Calculated properties

PBE run on Al₃As₂Bi [P3m1], fixed Al₃As₂Sb cell finished: mean distance to the nearest neighbour = 2.504 Å, mean distance from the Bi site to its 4 nearest neighbours = 2.667 Å
PBEsol run on HfZrTi2O8 [Pm], +1.5% uniaxial strain along [010], other dimensions held finished: mean distance to the nearest neighbour = 1.900 Å, shortest distance from Ti to its first shell of neighbours = 1.795 Å, longest distance from Ti to its first shell of neighbours = 1.998 Å
PBEsol run on Mo₃SeTe₇W, two-dimensional crystal, isotropic in-plane strain of +0.5% finished: mean distance to the nearest neighbour = 2.694 Å, height between the outermost atoms = 10.65 Å, shortest distance from Mo to its first shell of neighbours = 2.599 Å, longest distance from Mo to its first shell of neighbours = 2.926 Å
PBEsol run on HfO₈Si₃ [Fmm2], fixed GeSi₃O₈ cell finished: mean distance to the nearest neighbour = 1.606 Å, mean distance from the Hf site to its 4 nearest neighbours = 1.888 Å
r2SCAN run on Cd₂SeTe [P4/mmm], fixed Sn₂SeTe cell finished: mean distance to the nearest neighbour = 3.102 Å, mean distance from the Cd site to its 6 nearest neighbours = 3.104 Å
PBEsol run on cubic potassium antimonide, fixed K₃Bi cell finished: mean distance to the nearest neighbour = 3.696 Å, mean distance from the Sb site to its 8 nearest neighbours = 3.696 Å
PBEsol run on FeSSe [Pmn2₁], +2.4% (100) biaxial strain, out-of-plane dimension fixed finished: mean distance to the nearest neighbour = 2.293 Å, shortest distance from S to its first shell of neighbours = 2.265 Å, longest distance from S to its first shell of neighbours = 2.481 Å
PBE run on hexagonal BaVSe3 [P63/mmc], +2% biaxial strain in the (0001) plane, other dimensions held finished: mean distance to the nearest neighbour = 2.735 Å, shortest distance from V to its first shell of neighbours = 2.525 Å, longest distance from V to its first shell of neighbours = 2.525 Å
PBEsol run on S₃TeTi₂ [R3̄m], fixed Sn₂S₃Te cell finished: mean distance to the nearest neighbour = 2.543 Å, mean distance from the Ti site to its 6 nearest neighbours = 2.571 Å
PBE run on rubidium bismuth zirconium oxide RbBiZr₂O₆ [P4/mmm], fixed CsBiZr₂O₆ cell finished: mean distance to the nearest neighbour = 2.255 Å, mean distance from the Rb site to its 12 nearest neighbours = 3.109 Å
PBE run on OPb₃Si [Pm3̄m], fixed Ba₃SiO cell finished: mean distance to the nearest neighbour = 2.923 Å, mean distance from the Pb site to its 2 nearest neighbours = 2.699 Å
PBEsol run on WMoN2 [Imm2], +1% uniaxial strain along [010], other dimensions held finished: mean distance to the nearest neighbour = 2.172 Å, shortest distance from N to its first shell of neighbours = 2.168 Å, longest distance from N to its first shell of neighbours = 2.188 Å
PBE run on Ca2ScVO6 [I4/m], +2% biaxial strain in the (001) plane, other dimensions held finished: mean distance to the nearest neighbour = 2.033 Å, shortest distance from O to its first shell of neighbours = 1.877 Å, longest distance from O to its first shell of neighbours = 2.122 Å
PBEsol run on CeMg [Pm-3m], +2.4% uniaxial strain along [001], other dimensions held finished: mean distance to the nearest neighbour = 3.280 Å, shortest distance from Mg to its first shell of neighbours = 3.280 Å, longest distance from Mg to its first shell of neighbours = 3.280 Å
PBE run on YNb3C3 [P-6m2], +3% biaxial strain in the (0001) plane, other dimensions held finished: mean distance to the nearest neighbour = 2.183 Å, shortest distance from Nb to its first shell of neighbours = 2.067 Å, longest distance from Nb to its first shell of neighbours = 2.333 Å
PBEsol run on lithium orthogermanate (Li₄GeO₄) [P1̄], +2% (001) biaxial strain, out-of-plane dimension fixed finished: mean distance to the nearest neighbour = 1.861 Å, shortest distance from Ge to its first shell of neighbours = 1.754 Å, longest distance from Ge to its first shell of neighbours = 1.797 Å
PBE run on Al3SbAs2O12 [C2], on the lattice of Al3As2PO12 finished: mean distance to the nearest neighbour = 1.735 Å, mean distance from the Sb site to its 4 nearest neighbours = 1.887 Å
PBE run on C₂SbV, two-dimensional crystal, isotropic in-plane strain of +1.2% finished: mean distance to the nearest neighbour = 2.023 Å, height between the outermost atoms = 3.379 Å, shortest distance from V to its first shell of neighbours = 1.957 Å, longest distance from V to its first shell of neighbours = 1.977 Å
r²SCAN+D3(BJ) run on molybdenum rhenium sulfide Mo₃ReS₈ [Imm2], +2% (010) biaxial strain, out-of-plane dimension fixed finished: mean distance to the nearest neighbour = 2.399 Å, shortest distance from Mo to its first shell of neighbours = 2.398 Å, longest distance from Mo to its first shell of neighbours = 2.448 Å
PBEsol run on ZrSiC2 [R3m], +1.6% uniaxial strain along [0001], other dimensions held finished: mean distance to the nearest neighbour = 1.985 Å, shortest distance from Zr to its first shell of neighbours = 2.121 Å, longest distance from Zr to its first shell of neighbours = 2.275 Å
PBEsol run on NbTi2MoN4 [P4/mmm], on the lattice of HfTi2MoN4 finished: mean distance to the nearest neighbour = 2.133 Å, mean distance from the Nb site to its 6 nearest neighbours = 2.161 Å
PBE run on monoclinic zirconia, under +3.6% shear between [010] and [001] finished: mean distance to the nearest neighbour = 2.089 Å, shortest distance from Zr to its first shell of neighbours = 2.053 Å, longest distance from Zr to its first shell of neighbours = 2.362 Å
PBE run on strontium zirconium lead oxide Sr₂ZrPbO₆ [P4/mmm], fixed Sr₂ZrRuO₆ cell finished: mean distance to the nearest neighbour = 2.195 Å, mean distance from the Pb site to its 6 nearest neighbours = 2.050 Å
PBE+D3(BJ) run on tin diselenide (SnSe₂) [P6₃mc], fixed SnS₂ cell finished: mean distance to the nearest neighbour = 2.677 Å, mean distance from the Se site to its 3 nearest neighbours = 2.678 Å
r2SCAN run on Ti6CN5 [C2/m], +2.25% biaxial strain in the (100) plane, other dimensions held finished: mean distance to the nearest neighbour = 2.129 Å, shortest distance from N to its first shell of neighbours = 2.143 Å, longest distance from N to its first shell of neighbours = 2.221 Å
rVV10 run on lead mercury sulfide PbHgS₂ [P3m1], fixed PbHgSe₂ cell finished: mean distance to the nearest neighbour = 2.759 Å, mean distance from the S site to its first shell of neighbours = 2.776 Å
LDA run on indium gallium selenide In₃Ga₅Se₈, two-dimensional crystal, isotropic in-plane strain of +1% finished: mean distance to the nearest neighbour = 2.476 Å, height between the outermost atoms = 5.212 Å, shortest distance from In to its first shell of neighbours = 2.551 Å, longest distance from In to its first shell of neighbours = 2.705 Å
r²SCAN+D3(BJ) run on platinum telluride PtTe [R3̄m], -3.6% (101̄0) biaxial strain, out-of-plane dimension fixed finished: mean distance to the nearest neighbour = 2.566 Å, shortest distance from Pt to its first shell of neighbours = 2.566 Å, longest distance from Pt to its first shell of neighbours = 2.702 Å
PBEsol run on InScSTe2, sheet, -2% biaxial strain in its plane finished: mean distance to the nearest neighbour = 2.719 Å, height between the outermost atoms = 6.634 Å, shortest distance from Te to its first shell of neighbours = 2.792 Å, longest distance from Te to its first shell of neighbours = 3.060 Å
PBEsol run on HfO₆SiSn [P2], [010] axis strained by +2%, remaining dimensions unchanged finished: mean distance to the nearest neighbour = 1.767 Å, shortest distance from Si to its first shell of neighbours = 1.631 Å, longest distance from Si to its first shell of neighbours = 1.632 Å
PBEsol run on Au₄Li₁₂O₁₁S [Amm2], [010] axis strained by +1.5%, remaining dimensions unchanged finished: mean distance to the nearest neighbour = 1.955 Å, shortest distance from Au to its first shell of neighbours = 1.986 Å, longest distance from Au to its first shell of neighbours = 2.242 Å
PBE run on calcium ruthenium niobium oxide Ca₂RuNbO₆ [I4/m], fixed Sr₂RuNbO₆ cell finished: mean distance to the nearest neighbour = 2.116 Å, mean distance from the Ca site to its 12 nearest neighbours = 2.842 Å